Task: estimate the harmonic transition-state theory on r2SCAN+rVV10//rev-vdW-DF2 result for the reaction CH3CCHC* → CH2CCHC* + H* on Co(0001) (remark: the same calculation in rev-vdW-DF2 missed its lab check on barriers).
Answer: decadic logarithm of the forward rate coefficient in s⁻¹ at 200 °C 7.8, decadic logarithm of the forward rate coefficient in s⁻¹ at 300 °C 8.6, decadic logarithm of the forward rate coefficient in s⁻¹ at 400 °C 9.2 and log10 of the backward rate constant in site⁻¹ s⁻¹ at 300 °C and unit coverages 8.5

Q: What does HSE06 on r2SCAN geometries give for an O atom (bonded to 1 Ga and 3 Zn; 3.46 Å from the defect) at an O vacancy holding one H (charge -1; as H on metal; the missing O was bonded to 4 Zn; nearest metals Zn at 1.5 Å, Zn at 1.7 Å, In at 2.1 Å, Zn at 2.7 Å and Zn at 3.3 Å) in amorphous phase of In-Ga-Zn-O with 1:1:4 cation stoichiometry (remark: such values missed their lab check; a learned potential made the glass; it may ionize in a larger cell; metals trap two of the electrons, and in HSE06 such forms are almost never as stable as charge +1)?
A: The ¹⁷O C_Q is 2.22 MHz.

Q: What does r2SCAN+rVV10 give for a single Ru adatom on bare C54-TiSi2(001) (remark: this method missed its lab check on metal adatoms; the adatom is metastable, as it's lower once it enters or rearranges the surface; the thin slab distorts; the surface is metastable, as it has a lower form)?
A: The adatom adsorption energy E_ads (gas-phase atom as zero, negative if bound) is -6.265 eV.

Task: estimate the HISS result for F on O's site in amorphous Ga-Zn oxide (Ga:Zn = 1:2) (at an O site originally bonded to Ga at 1.92 Å, Zn at 1.96 Å, Zn at 1.99 Å, Zn at 2.09 Å, Fermi level at the conduction band minimum, against ½F2 and ½O2) (remark: a learned potential made the glass; not checked against measurements; one site in one model; the ion has left its site, so it's more like an interstitial near a neutral vacancy; includes a lasting rearrangement of the glass).
Answer: defect formation energy E^f[X^q] for q = -1 -0.81 eV

Task: estimate the HSE06 result for a ruthenium-on-tantalum substitution (Ru_Ta) in ferroelectric lithium tantalate (space group R3c) (Δμi = 0 for all elements, relative to the elemental phases) (remark: a hybrid suits this metal reservoir poorly; not checked against measurements).
Answer: charge-state -1 formation energy (EF at the VB maximum) 10.55 eV, charge-state -2 formation energy (EF at the VB maximum) 14.05 eV and charge-state -3 formation energy (EF at the VB maximum) 18.32 eV

Task: estimate the r2SCAN-D4//ωB97X-D3(BJ) result for the gas-phase dissociative electron attachment e⁻ + BH(NMe2)2 → BH(NMe2)⁻ + NMe2 (remark: not checked against measurements).
Answer: thermochemical threshold Eth(0 K) 4.68 eV

Task: estimate the r2SCAN+rVV10 result for a free-standing (110) slab of monoclinic (P21/c) Hf₀.₅Zr₀.₅O₂ with 8 cation layers (Hf planes alternating with Zr planes, H₂O coverage: 4 per 38 Å² cell on each face) (remark: not checked against measurements).
Answer: energy with respect to the bulk monoclinic (P21/c) phase and isolated H₂O at 0 K -192.6 meV per cation and parent-crystal ΔE vs. bulk monoclinic (P21/c) 0.4 meV per cation

Q: What does rev-vdW-DF2 + harmonic transition-state theory give for outward diffusion of Cl at the Al-terminated RuAl(100) surface (1.4 Cl atoms/nm², from its most stable site 2.15 to 4.3 Å deep to that up to 2.15 Å deep) (remark: not checked against measurements; the saddle leads to a state with a displaced host atom)?
A: The common logarithm of the first-order rate constant (s⁻¹) at 200 °C is 5.6, the common logarithm of the first-order rate constant (s⁻¹) at 300 °C is 6.9 and the common logarithm of the first-order rate constant (s⁻¹) at 400 °C is 7.8.

Task: estimate the DD-RSH-CAM result for Ir on Sn's site in rutile SnO2 (space group P42/mnm).
Answer: ZPL for capture of a valence-band hole (initial charge state 0) 2.46 eV, Franck-Condon shift dFC for capture of a hole by a center of charge 0 0.71 eV, mean phonon energy ħω for hole capture at q = 0 82 meV, Huang–Rhys factor S (lower bound, hole capture, q = 0) 8.7, classical NMP hole-capture barrier (initial charge state 0) 1.07 eV and Eem (radiative h⁺ capture, initial charge 0) 1.74 eV

Q: What does HSE06 give for interstitial H in amorphous In-Ga-Zn oxide (In:Ga:Zn = 10:1:1) (mean over sites) (remark: a learned potential made the glass; not checked against measurements; the RPA puts such levels lower in energy)?
A: The charge transition level ε(+1/-1) below the CBM with the -1 state restricted to the hydride is -1.33 eV.

Task: estimate the ωB97M-V/SMD//B3LYP-D4 result for the second transition state in the aqueous cleavage of the Zn-O bond of Zn(OH)(H2O)2-OSn(OH)3 (a cluster model of an oxide of In, Ga, Zn or Sn, such as IGZO or ITO) by F⁻ (3 further explicit waters, etchant at 1 mol/L, a path on which the metal first binds the new group; at this point: Zn-O breaks).
Answer: Wiberg bond order between the central Zn and the leaving O 0.04, IAO charge on the central Zn atom 1.58 e and net atomic charge of the leaving O from IAO population analysis -0.93 e

Q: What does r2SCAN give for monoclinic (P21/c) Hf0.5Zr0.5O2 with Cr on 18.8% of the cation sites and compensating vacancies on 4.69% of the O sites (stress-free, one quasi-random Hf13Zr13Cr6O61 cell) (remark: not checked against measurements)?
A: The smallest pseudocubic lattice constant is 5.114 Å, the bpc (apc ≤ bpc ≤ cpc) is 5.115 Å and the maximum pseudocubic lattice parameter is 5.280 Å.

Task: estimate the HSE06 result for a cobalt-on-indium substitution (Co_In) in bixbyite indium(III) oxide (ground-state structure at each charge state q) (remark: not checked against measurements).
Answer: relaxation volume in charge state +1 with the Fermi level at the valence band maximum -12.0 Å3 and defect relaxation volume in charge state +1 at EF = E_CBM -6.0 Å3

Task: estimate the ωB97M-V//ωB97X-D3(BJ) result for the gas-phase dissociative electron attachment e⁻ + HfF2(NMe2)2 → HfF2(NMe2) + NMe2⁻ (remark: not checked against measurements).
Answer: thermochemical threshold Eth(0 K) 3.58 eV

Q: What does r2SCAN+rVV10//rev-vdW-DF2 give for an adlayer of atomic F on Rh(211) (1.07 nm² cell) (remark: the surface itself rearranges; the slab's lower magnetic state isn't used)?
A: The E_form per adsorbate (mean, 15.0 nm⁻², F₂(g) reference) is -2.66 eV.

Q: What does r2SCAN+rVV10 give for trimethylchlorosilane (TMCS) adsorbed on clean Pt(111) (intact molecule, surface coverage 0.94 nm^-2) (remark: at best metastable, as a reacted form is lower in r2SCAN+rVV10)?
A: The shortest Cl(adsorbate)-Pt(surface) bond length is 2.60 Å and the largest change in d(Si–Cl) from the free to the adsorbed molecule is 0.054 Å.